AgGeP (space group R3m, No. 160), same cell size and shape as AuGeP
functional: BEEF-vdW
calculated lowest direct band-gap energy E_dir: 1.399 eV

CdAlAsSe (space group R3m, No. 160), under biaxial strain of -3% in the (0001) plane
functional: HSE06
calculated lowest direct band-gap energy E_dir: 1.901 eV

Rb2SiGeH6 (space group Pm, No. 6)
functional: HSE06
calculated lowest direct band-gap energy E_dir: 3.228 eV

BaMgOPo (space group P63mc, No. 186), +3% (0001) biaxial strain, out-of-plane dimension fixed
functional: HISS+SOC
calculated lowest direct band-gap energy E_dir: 2.006 eV
E(ε) − E(0): 15.54 meV/atom
direction-averaged in-plane stress σ_ip (positive for tension): 2.722 GPa